Simulation summary

With DFT-r2SCAN, we obtain for technetium on the aluminum site in α-Al2O3 (charge state -2) (remark: such values missed their lab check, which had only other elements) an Al 2p E_B(defective) − E_B(pristine) in the initial-state picture for an atom 2.5 Å from the defect centre of -0.97 eV, an Al 2p ΔBE (initial state, defective minus perfect crystal, 3-atom average at 2.7 Å from the defect center) of -0.92 eV and an Al 2p ΔBE (initial state, defective minus perfect crystal, 2-atom average at 3.3 Å from the defect center) of -0.93 eV.

Calculations on the germanium–nitrogen complex (Ge_Al–N_i) in wurtzite AlN (P63mc) (charge state 0) with DFT-r2SCAN (remark: such values missed their lab check, which had only other elements) yield an Al 2p E_B(defective) − E_B(pristine) in the initial-state picture for an atom 2.4 Å from the defect centre of 0.18 eV, an Al 2p ΔBE (initial state, defective minus perfect crystal, 2-atom average at 2.7 Å from the defect center) of -0.11 eV, an Al 2p binding energy shift from the defect-free crystal in the initial-state approximation, for one atom 3.2 Å from the defect centre (lower value of 2 site types at this distance) of -0.21 eV, an average initial-state Al 2p core-level shift (CLS, binding-energy scale) from pristine bulk for 2 atoms in the shell 3.2 Å from the defect center, higher in value of the shell's 2 environments of -0.05 eV and an Al 2p ΔBE (initial state, defective minus perfect crystal, 2-atom average at 3.7 Å from the defect center) of 0.15 eV.